Simulation summary

We ran r2SCAN+rVV10 on Na2LuO2 (space group R-3m) and found that its photon-energy span of the optically clear window above the lowest-lying plasmon mode is 3.23 eV, its hyperbolic bandwidth is 1.86 eV, its C* value in CIELAB colour space is 53, its L* value is 61, its redness (a*) is 27 and its b* is 46.

When CdBa$_{2}$Te (space group Fm$\bar{3}$m) is calculated with r2SCAN+rVV10, the photon-energy span of the optically clear window above the lowest-lying plasmon mode is 0.00 eV, the hyperbolic bandwidth is 0.00 eV, the C* value in CIELAB colour space is 33, the L* value is 46, the redness (a*) is 24 and the b* is -22.

When Ti$_{5}$Hf$_{2}$ScN$_{8}$ (space group I4/mmm) is calculated with r²SCAN, the photon-energy span of the optically clear window above the lowest-lying plasmon mode is 0.00 eV, the hyperbolic bandwidth is 0.00 eV, the C* value in CIELAB colour space is 60, the L* value is 85, the redness (a*) is -3 and the b* is 60.

When NeHfCl$_{3}$ (space group P6$_{3}$/mmc) is calculated with r2SCAN+rVV10, the photon-energy span of the optically clear window above the lowest-lying plasmon mode is 3.10 eV, the hyperbolic bandwidth is 2.13 eV, the C* value in CIELAB colour space is 49, the L* value is 62, the redness (a*) is -6 and the b* is 48.

When BiCa$_{3}$F$_{4}$ (space group P4/mmm) is calculated with r2SCAN+rVV10, the photon-energy span of the optically clear window above the lowest-lying plasmon mode is 1.15 eV, the hyperbolic bandwidth is 2.16 eV, the C* value in CIELAB colour space is 75, the L* value is 80, the redness (a*) is -10 and the b* is 75.

When Au$_{3}$K$_{2}$BH$_{4}$ (space group P3) is calculated with r2SCAN+rVV10, the photon-energy span of the optically clear window above the lowest-lying plasmon mode is 0.00 eV, the hyperbolic bandwidth is 1.85 eV, the C* value in CIELAB colour space is 1, the L* value is 72, the redness (a*) is 0.00 and the b* is 1.

We ran r2SCAN+rVV10 on LiInI (space group P4/nmm) and found that its photon-energy span of the optically clear window above the lowest-lying plasmon mode is 0.00 eV, its hyperbolic bandwidth is 1.19 eV, its C* value in CIELAB colour space is 9, its L* value is 76, its redness (a*) is 0.00 and its b* is -9.

When Mg$_{3}$Se$_{8}$ (space group R$\bar{3}$) is calculated with r²SCAN, the photon-energy span of the optically clear window above the lowest-lying plasmon mode is 0.00 eV, the hyperbolic bandwidth is 0.00 eV, the C* value in CIELAB colour space is 6, the L* value is 53, the redness (a*) is 1 and the b* is -6.

When PdCaSb (space group F$\bar{4}$3m) is calculated with r²SCAN, the photon-energy span of the optically clear window above the lowest-lying plasmon mode is 0.00 eV, the hyperbolic bandwidth is 0.00 eV, the C* value in CIELAB colour space is 25, the L* value is 51, the redness (a*) is -12 and the b* is -22.

When CuLiSb (space group F$\bar{4}$3m) is calculated with r²SCAN, the photon-energy span of the optically clear window above the lowest-lying plasmon mode is 0.41 eV, the hyperbolic bandwidth is 0.00 eV, the C* value in CIELAB colour space is 86, the L* value is 86, the redness (a*) is -1 and the b* is 86.

When ordered LiMg$_{0.5}$Hg$_{0.5}$ (space group F$\bar{4}$3m) is calculated with r²SCAN, the photon-energy span of the optically clear window above the lowest-lying plasmon mode is 0.00 eV, the hyperbolic bandwidth is 0.00 eV, the C* value in CIELAB colour space is 30, the L* value is 85, the redness (a*) is 19 and the b* is 23.

When Cu$_{8}$KSe$_{8}$ (space group I4/mmm) is calculated with r2SCAN+rVV10, the photon-energy span of the optically clear window above the lowest-lying plasmon mode is 0.13 eV, the hyperbolic bandwidth is 0.00 eV, the C* value in CIELAB colour space is 46, the L* value is 43, the redness (a*) is 43 and the b* is -16.